Formula, Symmetry, Functional, Result
BaTe2O6, No. 63, HSE06, lattice thermal conductivity along the most conductive direction at 300 K from the Boltzmann transport equation with HSE06 2.16 W/mK
BaGeTeO6, No. 149, r²SCAN, ΔH_f -2.0 eV atom⁻¹
Ba2Cr2Ti4O13, No. 12, r2SCAN+U, calculated band gap 2.5 eV
ErUPt6, No. 123, r2SCAN+rVV10, ΔH_f -1.0 eV atom⁻¹